Calculated properties

With HSE06 on r2SCAN geometries, we obtain for an O atom (bonded to 1 In, 1 Ga and 1 Zn; 3.46 Å from the defect) at interstitial H (charge +1; as a hydroxyl; nearest metals Zn at 2.3 Å, Zn at 2.4 Å, Zn at 2.5 Å, In at 2.5 Å and In at 2.7 Å) in a-InGaZnO4 (remark: such values missed their lab check; a learned potential made the glass) a ¹⁷O NMR quadrupolar coupling parameter C_Q of 4.00 MHz.

Calculations on an O atom (bonded to 4 Zn; 3.55 Å from the defect) at interstitial H (charge +1; as a hydroxyl; nearest metals Zn at 2.4 Å, Zn at 2.6 Å, Zn at 2.6 Å, Zn at 3.0 Å and Ga at 3.0 Å) in amorphous Ga-Zn-O with Ga:Zn = 1:5 with HSE06 on r2SCAN geometries (remark: such values missed their lab check; a learned potential made the glass) yield a ¹⁷O NMR quadrupolar coupling parameter C_Q of 3.62 MHz.

Calculations on an O atom (bonded to 2 Ga and 1 Zn; 2.70 Å from the defect) at an O vacancy (charge +2; the missing O was bonded to 1 In and 2 Ga; nearest metals In at 1.8 Å, Ga at 2.1 Å, Ga at 2.9 Å, Zn at 3.2 Å and Ga at 3.3 Å) in amorphous In-Ga-Zn oxide (In:Ga:Zn = 1:2:1) with LAK on r2SCAN geometries (remark: such values missed their lab check; a learned potential made the glass) yield a ¹⁷O NMR quadrupolar coupling parameter C_Q of 5.02 MHz.